DFT results

crystal  space group  system  functional  remark  result
HfV3O8  Pmmm  Bi(V) (site 1 of 3), 1/9 substitution  r²SCAN  -  a 3.071 angstrom; cell length b 6.542 angstrom; lattice parameter c 6.538 angstrom; average bond length at the dopant site (6 nearest neighbors) 2.224 angstrom; relative change in mean atomic volume 4.066 %
Ti3Ru3Ni2Al2  Amm2  -  PET-OMat-S (machine-learned potential)  -  lowest optical phonon frequency at Γ (imaginary shown as negative) 89.04 cm-1
SnSi5  P1  Ge(Si) (site 8 of 10), 1/30 substitution  r²SCAN  -  substitution energy 0.0 eV
Y4NbN5  I4  -  HSE  -  computed bandgap energy 0.0 eV
CrAl(101)  P4/nmm  t_film = 10.6 Å  r²SCAN  -  average nearest-neighbor distance 2.422 angstrom; extent of the slab's atomic coordinates along the surface normal 9.306 angstrom; smallest interatomic separation 2.201 angstrom
TaMoN  P4/nmm  V substituting for Ta, 1 in 8  HSE  -  electronic DOS in a window of about ±0.4 eV centered on the Fermi energy 0.231 states/eV per atom
YAgAl4Ge2(10-10)  R-3m  t_film = 4.9 Å  r²SCAN  -  work function 4.7 eV
Co2ZrSi2  I4/mmm  Au(Si), 1/10 substitution  r²SCAN+rVV10  -  electronic DOS in a window of about ±0.4 eV centered on the Fermi energy 0.540 states/eV per atom
Hf3TiSe8  -  neutral Se vacancy (site 4 of 4) in a sheet, 36-atom cell  WC  -  work function 5.0 eV
CoPd  P3m1  -  r²SCAN  -  a 2.668 angstrom; lattice parameter c 12.77 angstrom
TiMo2Ge6  C222  neutral Vac(Mo), 36-atom supercell, referenced to the pure elements  MACE-MPA-0 (machine-learned potential)  -  E_f 1.5 eV
Ga7As3Sb4  Cm  neutral Sb(Ga) (site 4 of 7), 42-atom supercell, referenced to the pure elements  LDA  doubtful: it includes the strain energy of another functional's geometry  E_f 1.5 eV
Ti8C4N3O  R-3m  B(C) (site 1 of 2), 1/8 substitution  GGA-PBEsol  -  electronic DOS in a window of about ±0.4 eV centered on the Fermi energy 0.326 states/eV per atom
Fe4Ni5  -  (100) thin film, thickness ≈ 11 Å, indexed as {110} in the underlying cubic cell  r²SCAN  -  electronic DOS in a window of about ±0.2 eV centered on the Fermi energy 0.849 states/eV per atom; spin polarisation in the vicinity of the Fermi level -71.18 %; max. atomic spin moment ms 3.108 Bohr magnetons
TaV2SnS8  P2/m  -  r²SCAN+D3(BJ)  -  formation energy -1.0 eV/atom
Cs2Co3S4  C2/m  -  r²SCAN+rVV10  -  max. atomic spin moment ms 2.498 Bohr magnetons
Mn2ZnC(10-10)  P6_3/mmc  t_film = 4.9 Å  GGA-PBEsol  -  γ_surf 2.4 J/m2
MgAgAs-type TmAuSn  -  -  LDA+U  -  magnetic moment per atom 0.5 μB/atom
Pd5Zn  P-62m  -  HSEsol  -  electronic DOS in a window of about ±0.4 eV centered on the Fermi energy 0.912 states/eV per atom
Nb3Mo2Ru(010)  Cmmm  t_film = 20.2 Å  r²SCAN+SOC  -  work function 4.4 eV
MgZn3Se3Te  P3m1  -  r²SCAN0  -  computed largest gap near EF 2.457 eV; computed occupied-unoccupied gap 2.457 eV
zircon LuVO4  -  P(O), 1/24 substitution  AK13  -  cell spin magnetic moment 1 Bohr magnetons; max. atomic spin moment ms 0.413 Bohr magnetons
Ag2Nb3Se6Te  Amm2  (010) surface, 15.2 Å film  r²SCAN  -  γ_surf 0.8 J/m2
L12 TiPt3  Pm-3m  Au(Ti), 1/8 substitution  r²SCAN  doubtful  electronic DOS in a window of about ±0.4 eV centered on the Fermi energy 0.451 states/eV per atom
In7P3As4  R3  Si(P), 1/6 substitution  GGA-PBEsol  doubtful  cell spin magnetic moment 0.152 Bohr magnetons; max. atomic spin moment ms 0.021 Bohr magnetons
CdSn3Zn2O6  Cm  -  HSE06+D3(BJ)  -  computed largest gap near EF 2.145 eV; computed occupied-unoccupied gap 2.145 eV
AgCu2PS4  Pmn2_1  Mn(Cu), 1/8 substitution  r²SCAN  -  computed largest gap near EF 0.627 eV; computed occupied-unoccupied gap 0.627 eV
Ba2Sr3Au2O8  Fmm2  -  PBEsol+D3(BJ)  -  direction-averaged hole mass mh (harmonic mean) 1.471 m0
CaRhZn(110)  Pnma  t_film = 11.1 Å  r²SCAN+rVV10  -  work function 3.3 eV
Zn2Ga2Al3  P-1  neutral Vac(Al) (next to 6 Al, 3 Ga and 3 Zn), simulation box of 28 atoms  r²SCAN  -  electronic DOS in a window of about ±0.4 eV centered on the Fermi energy 0.352 states/eV per atom
ZrSeTe  P21/m  sheet, 1 layer  optB88-vdW  doubtful: it includes the strain energy of another functional's geometry  formation energy -1.1 eV/atom
ordered Al1.5Ga0.5Se3  Cm  -  HSE  -  computed bandgap energy 3.0 eV